Compound	System	Functional	Remark	log₁₀ of the Arrhenius prefactor for the surface reaction starting from the adsorbed state, in s⁻¹, at 250 °C	log10 of the forward rate constant from the adsorbed state (s⁻¹) at 250 °C
bare Cu(111)	reaction Ru(tmm)(CO)3 → Ru(tmm)(CO)2* + CO* (Ru(tmm)(CO)3 = tricarbonyl(trimethylenemethane)ruthenium) at a full inhibitor layer of butanethiol (bound by BuSH → C4H9S* + ½ H2; 6.1 per nm²), less one molecule per cell,, 1.48 nm² cell, gas at 10 Pa	transition-state theory on r²SCAN+rVV10	not checked against measurements; from a constrained structure, not a true saddle; the inhibitors move aside, over an unknown barrier; with estimated vibrations	13.0	-10.4
clean W(110)	reaction [C2H5S]* + HfCp(NMe2)3 → NMe2* + [C2H5S]Hf(C5H5)(NMe2)2 (HfCp(NMe2)3 = (cyclopentadienyl)tris(dimethylamido)hafnium) at a full inhibitor layer of ethanethiol (bound by EtSH → C2H5S* + ½ H2; 6.1 per nm²), in-plane cell area 1.48 nm², pressure of the gas 10 Pa	transition-state theory on r²SCAN+rVV10	not checked against measurements; from a constrained structure, not a true saddle; with estimated vibrations	8.2	-50.1
amorphous Si3N4 with 4.3 NH2 and 4.3 NH per nm², carrying the product of N-H* + Ru(C6H6)(chd) → N-Ru(C6H6)(chd·H)*	reaction Ru(C6H6)(chd·H)* + H2 → RuH(C6H6)(chd·H)* + H* (with that H on an atom that held the fragment), in-plane cell area 1.16 nm², pressure of the gas 10 Pa	transition-state theory on r²SCAN+rVV10	not checked against measurements; a lower path may exist; its edge-sharing tetrahedra may be unusually reactive; one patch of a glass that a learned potential made; the precursor's own reaction is doubtful; the slab has a lower form; with estimated vibrations	11.3	8.0
OH-terminated amorphous SiO2 (4.1 OH nm⁻²)	reaction O-[C3H9Si]* + Ru(acac)3 → O-Ru(acac)2* + [C3H9Si]acac (Ru(acac)3 = tris(acetylacetonato)ruthenium) at a full inhibitor layer of (dimethylamino)trimethylsilane (bound by SiMe3(NMe2) + H* → SiC3H9* + C2H7N; 2.8 per nm²), in-plane cell area 1.45 nm², pressure of the gas 10 Pa	transition-state theory on r²SCAN+rVV10	not checked against measurements; crowded by its periodic images; from a constrained structure, not a true saddle; one patch of a glass that a learned potential made; the slab has a lower form; with estimated vibrations	10.5	-29.3
amorphous HfO2 with 6.7 OH per nm²	reaction HfCl4 → HfCl3* + Cl* at a full inhibitor layer of butylphosphonic acid (bound by BuPO3H2 + OH* → PC4H10O3* + H2O; 3.3 per nm²), less one molecule per cell,, 1.19 nm² cell, gas at 10 Pa	transition-state theory on r²SCAN+rVV10	not checked against measurements; an unconfirmed saddle; one patch of a glass that a learned potential made; with estimated vibrations	12.7	10.2
OH-terminated amorphous Al2O3 (7.2 OH nm⁻²)	reaction O-H* + Ru(tmm)(CO)3 → O-Ru(CO)3(tmm·H)* (Ru(tmm)(CO)3 = tricarbonyl(trimethylenemethane)ruthenium) at a full inhibitor layer of aniline (bound by aniline + OH* → C6H6N* + H2O; 4.5 per nm²), in-plane cell area 1.11 nm², pressure of the gas 10 Pa	transition-state theory on r²SCAN+rVV10	not checked against measurements; from a constrained structure, not a true saddle; one patch of a glass that a learned potential made; the slab has a lower form; with estimated vibrations	12.0	-68.5
clean Ru(0001)	reaction Hf(NMe2)4 → Hf(NMe2)3* + NMe2* (Hf(NMe2)4 = tetrakis(dimethylamido)hafnium) at a full inhibitor layer of methanethiol (bound by MeSH → CH3S* + ½ H2; 6.3 per nm²), in-plane cell area 1.57 nm², pressure of the gas 10 Pa	transition-state theory on r²SCAN+rVV10	not checked against measurements; an unconfirmed saddle; the inhibitors move aside, over an unknown barrier; with estimated vibrations	8.6	-10.9
OH-terminated amorphous Ta2O5 (4.7 OH nm⁻²)	reaction [C4H9S]* + Ru(EtCp)2 → EtCp* + [C4H9S]Ru(EtCp) (Ru(EtCp)2 = bis(ethylcyclopentadienyl)ruthenium) at a full inhibitor layer of butanethiol (bound by BuSH + OH* → C4H9S* + H2O; 3.1 per nm²), in-plane cell area 1.27 nm², pressure of the gas 10 Pa	transition-state theory on r²SCAN+rVV10	not checked against measurements; from a constrained structure, not a true saddle; one patch of a glass that a learned potential made; the slab has a lower form; with estimated vibrations	12.0	-16.9
bare (100) face of TiN	reaction Ru(dmbd)(CO)3 → Ru(CO)3* + dmbd* (Ru(dmbd)(CO)3 = tricarbonyl(2,3-dimethylbutadiene)ruthenium) at a full inhibitor layer of aniline (bound by aniline → C6H6N* + ½ H2; 4.5 per nm²), in-plane cell area 1.78 nm², pressure of the gas 10 Pa	transition-state theory on r²SCAN+rVV10	not checked against measurements; from a constrained structure, not a true saddle; its electronic state is in doubt; the inhibitors move aside, over an unknown barrier; with estimated vibrations	11.1	-45.3
hydroxylated m-ZrO2(-111), bridging OH coverage 4.5 nm⁻²	reaction O-H* + Ru(tmm)(CO)3 → O-Ru(CO)3(tmm·H)* (Ru(tmm)(CO)3 = tricarbonyl(trimethylenemethane)ruthenium) at a full inhibitor layer of butylphosphonic acid (bound by BuPO3H2 + OH* → PC4H10O3* + H2O; 4.5 per nm²), in-plane cell area 1.33 nm², pressure of the gas 10 Pa	transition-state theory on r²SCAN+rVV10	not checked against measurements; a structure isn't fully relaxed; from a constrained structure, not a true saddle; other bonds change too; the reference layer relaxed to a lower form; with estimated vibrations	13.2	-56.0
clean Mo(110)	reaction Hf(NMe2)4 → Hf(NMe2)3* + NMe2* (Hf(NMe2)4 = tetrakis(dimethylamido)hafnium) at a full inhibitor layer of acetylacetone (enol) (bound by Hacac → C5H7O2* + ½ H2; 3.3 per nm²), in-plane cell area 1.54 nm², pressure of the gas 10 Pa	transition-state theory on r²SCAN+rVV10	not checked against measurements; from a constrained structure, not a true saddle; the inhibitors move aside, over an unknown barrier; with estimated vibrations	9.0	-36.0